First-principles data

Compound & Symmetry & System & Theory & Remark & Result \\
\hline
MoTlOI$_4$ & P1 & neutral I monovacancy (VI) (site 2 of 2), 28-atom cell & rVV10 & not the ground state; doubtful: the moment doesn't fit the electron count, so bands are partly filled on this k-mesh & total magnetic moment per cell 4.75 Bohr magnetons; largest single-site spin moment (m$_{max}$) 0.830 Bohr magnetons \\
Sr$_6$Sn$_2$O & P2$_1$/c & neutral Sr monovacancy (VSr) (site 2 of 3), 36-atom cell & r²SCAN & doubtful & total magnetic moment per cell 0.000 Bohr magnetons \\
TiSn3S8 & P3m1 & N substituting for S (site 6 of 8), 1 in 24 & MS0 & - & total magnetic moment per cell 1 Bohr magnetons; largest single-site spin moment (m$_{max}$) 0.561 Bohr magnetons \\
LiCa$_4$B$_3$N$_6$ & Im$\bar{3}$m & substitutional Si impurity at the B site (SiB), 1 in 6 & GGA-PBEsol & - & total magnetic moment per cell 1 Bohr magnetons; largest single-site spin moment (m$_{max}$) 0.144 Bohr magnetons \\
Li$_2$ScRhO$_4$ & P2/m & substitutional Co impurity at the Li site (CoLi) (site 2 of 2), 1 in 8 & r²SCAN & - & total magnetic moment per cell 0.005 Bohr magnetons; largest single-site spin moment (m$_{max}$) 0.597 Bohr magnetons \\
ScAlNb$_2$O$_8$ & Cm & neutral native Nb interstitial ($\mathrm{Nb_{i}}$), 36-atom cell & DFT-LDA & doubtful: the moment doesn't fit the electron count, so bands are partly filled on this k-mesh & total magnetic moment per cell 0.604 Bohr magnetons; largest single-site spin moment (m$_{max}$) 0.216 Bohr magnetons \\
half-Heusler NbIrGe & - & neutral Ir-on-Ge antisite (IrGe), 48-atom cell & DD-r²SCANH & - & total magnetic moment per cell 1 Bohr magnetons; largest single-site spin moment (m$_{max}$) 0.405 Bohr magnetons \\
triclinic copper tungstate & - & substitutional Bi impurity at the W site (BiW), 1 in 4 & Hartree-Fock & not the ground state; doubtful & total magnetic moment per cell 3 Bohr magnetons; largest single-site spin moment (m$_{max}$) 1.641 Bohr magnetons \\
Al$_4$N$_3$P & Cmc2$_1$ & substitutional C impurity at the N site (CN) (site 1 of 2), 1 in 18 & r²SCAN & - & total magnetic moment per cell 1 Bohr magnetons; largest single-site spin moment (m$_{max}$) 0.355 Bohr magnetons \\
scheelite-type lutetium orthovanadate & I4$_1$/a & substitutional Sr impurity at the Lu site ($\mathrm{Sr_{Lu}}$), 1 in 4 & r²SCAN+D3(BJ) & - & total magnetic moment per cell 1 Bohr magnetons; largest single-site spin moment (m$_{max}$) 0.168 Bohr magnetons \\
Pb$_6$SnSe$_2$Te$_5$ & I4mm & substitutional As impurity at the Te site (AsTe) (site 1 of 5), 20% As & BEEF-vdW & doubtful & total magnetic moment per cell 0.219 Bohr magnetons; largest single-site spin moment (m$_{max}$) 0.074 Bohr magnetons \\
Cs$_4$ClI$_3$ & Cmmm & neutral native Cl interstitial ($\mathrm{Cl_{i}}$), 32-atom cell & DFT-LDA & - & total magnetic moment per cell 1 Bohr magnetons; largest single-site spin moment (m$_{max}$) 0.544 Bohr magnetons \\